DFT results

We ran r2SCAN on the point defect V(B)^0 (site 2 of 2) in FeNiB2 [Amm2, no. 38] (24-atom supercell) and found that its density of states within about 0.4 eV of the Fermi level is 0.398 states/eV per atom, its spin polarisation near the Fermi level is -10.54 %, its net spin moment of the cell is 8.901 μB and its largest spin moment on one atom is 1.928 μB.

We ran MACE-MPA-0 (machine-learned potential) on the point defect V(O)^0 (site 2 of 8) in SiO2 (silica) [P1, no. 1] (Si-rich limit, 24-atom supercell) and found that its formation energy is 1.85 eV.